compound & space group & method & result \\
\hline
In₂AlAs₃ & I4̄m2, tetragonal & GGA-PBE & elastic stiffness constant C44 37.75 GPa; Poisson's ratio (Voigt–Reuss–Hill average) 0.271; Vickers hardness (empirical model) 4.406 GPa; v_L (polycrystal) 4.370 km s⁻¹; speed of sound (shear waves, polycrystal) 2.450 km s⁻¹; elastic Debye temperature θ_D 269.3 K \\
Cs₃NbAl₂Ge₃ & P6̄2m, hexagonal & PET-OMat-S (machine-learned potential) & elastic stiffness constant C44 9.12 GPa \\
tetragonal palladium monoxide & - & GGA-PBE & elastic stiffness constant C44 28.34 GPa; Poisson's ratio (Voigt–Reuss–Hill average) 0.396; v_L (polycrystal) 5.111 km s⁻¹; speed of sound (shear waves, polycrystal) 2.117 km s⁻¹; elastic Debye temperature θ_D 303.7 K \\
Ba₂Pd₄PBi₃ & P4mm, tetragonal & PET-OMat-S (machine-learned potential) & elastic stiffness constant C44 22.12 GPa \\
Al₇Ge₂Si₇ & P3m1, trigonal & MACE-MPA-0 (machine-learned potential) & elastic stiffness constant C44 14.96 GPa; Poisson's ratio (Voigt–Reuss–Hill average) 0.399; v_L (polycrystal) 5.548 km s⁻¹; speed of sound (shear waves, polycrystal) 2.275 km s⁻¹; elastic Debye temperature θ_D 269.7 K \\
Cs₂AuTlI₆ & P4/mmm, tetragonal & PET-OMat-S (machine-learned potential) & elastic stiffness constant C44 1.50 GPa; Poisson's ratio (Voigt–Reuss–Hill average) 0.353 \\
Ti₄C₃Si & P6₃/mmc, hexagonal & PET-MAD-S 1.6 (machine-learned potential) & elastic stiffness constant C44 157.9 GPa; Poisson's ratio (Voigt–Reuss–Hill average) 0.214; v_L (polycrystal) 9.012 km s⁻¹; speed of sound (shear waves, polycrystal) 5.439 km s⁻¹; elastic Debye temperature θ_D 790.1 K \\
TaTiN2 & P-6 & MACE-MPA-0 (machine-learned potential) & elastic stiffness constant C44 99.94 GPa \\